Calculated properties

Crystal, Space group, Functional, Result
rhombohedral ordered In0.125Ga0.625Al0.25Sb, R3m, DFT (PBEsol), formation energy per atom -0.10 eV per atom
trigonal ZnGeS2, P3m1, rev-vdW-DF2, calculated minimum direct band gap 1.571 eV